Computed values

At the ωB97M-V//ωB97X-D3(BJ) level, gas-phase ligand exchange between SiH₂Cl₂ and AlI₃ to form SiHCl₂I and AlHI₂ (remark: not checked against measurements) shows an activation enthalpy at 298 K (from separated reactants, singlet path) of 75.0 kJ/mol.

According to r2SCAN-D4//ωB97X-D3(BJ), the gas-phase reaction Si(CH3)3(N(CH3)2) + SiCl(OSiH3)3 → SiCl(CH3)3 + Si(OSiH3)3(N(CH3)2) (second reactant: a molecular model of a chloride; surface modeled: silica) (remark: not checked against measurements; part of the path wasn't followed, so the barrier may be higher) has an activation enthalpy at 298 K (from separated reactants, singlet path) of 95.3 kJ/mol.

At the PBE0-D3(BJ) level, the gas-phase reaction Al(dmap)Cl2 → Al(CH3N(CH2)CH3)Cl2 + CH3CHO (dmap: 1-dimethylamino-2-propoxide) (remark: the same calculation in ωB97M-V missed its lab check on main-group barriers; the saddle lies below the separated products) shows an activation enthalpy at 298 K (one step) of 257.7 kJ/mol and an activation entropy at 298 K and 1 bar (one step) of 19 J/(mol K).

According to ωB97M(2)//PBE0-D3(BJ), the gas-phase reaction BCl2(OEt) → BCl2(OH) + C2H4 (remark: not checked against measurements) has an activation enthalpy at 298 K (one step) of 253.0 kJ/mol.

At the r2SCAN-D4//ωB97X-D3(BJ) level, the gas-phase reaction between PtCl₂(CO)₂ and SiCl₃ yielding PtCl(CO)₂ and SiCl₄ by abstraction (remark: the same calculation in ωB97M-V missed its lab check on activation energies; strong spin-orbit coupling is left out) shows an activation enthalpy at 298 K (from separated reactants, doublet path) of -29.8 kJ/mol.

According to ωB97M-V//PBE0-D3(BJ), the gas-phase reaction SeHEt → SeH2 + C2H4 (remark: not checked against measurements) has an activation enthalpy at 298 K (one step) of 266.3 kJ/mol, a Gibbs energy of activation at 298 K and 1 bar (one step) of 268 kJ/mol, a Gibbs energy of activation at 500 K and 1 bar (one step) of 269 kJ/mol and a Gibbs energy of activation at 700 K and 1 bar (one step) of 270 kJ/mol.

According to r2SCAN-D4//PBE0-D3(BJ), the gas-phase reaction W(NtBu)2(OiPr)2 → W(NtBu)2H(OiPr) + Me2CO (remark: not checked against measurements) has an activation enthalpy at 298 K (one step) of 152.8 kJ/mol.

According to r2SCAN-D4//PBE0-D3(BJ), the gas-phase reaction Ti(CH3CH(CH3)O)4 → TiH(CH3CH(CH3)O)3 + CH3C(CH3)O (remark: the same calculation in ωB97M-V missed its lab check on main-group barriers; the saddle lies below the separated products) has an activation enthalpy at 298 K (one step) of 188.1 kJ/mol.

At the r2SCAN-D4//ωB97X-D3(BJ) level, the reaction Zn(CH₃)₂(g) + Si₂H₆(g) → Zn(SiH₃)(CH₃)(g) + SiH₃CH₃(g) (remark: not checked against measurements) shows an activation enthalpy at 298 K (from separated reactants, singlet path) of 130.8 kJ/mol.

According to PBE0-D3(BJ)//ωB97M-V, the gas-phase reaction GaH2(tBu) → GaH + isobutane (remark: not checked against measurements) has an activation enthalpy at 298 K (one step) of 211.9 kJ/mol.

At the ωB97M(2)//PBE0-D3(BJ) level, the gas-phase reaction LaI3 + H2O → LaI2(OH) + HI (remark: not checked against measurements; the saddle lies below the separated products; the reactants first form a complex; the barrier from the reactants' complex may be much higher) shows an activation enthalpy at 298 K (one step, from separated reactants) of -8.9 kJ/mol.

At the r2SCAN-D4//PBE0-D3(BJ) level, the gas-phase reaction La(vinyl)3 → LaH(vinyl)2 + C2H2 (remark: not checked against measurements; the saddle lies below the separated products) shows an activation enthalpy at 298 K (one step) of 158.1 kJ/mol.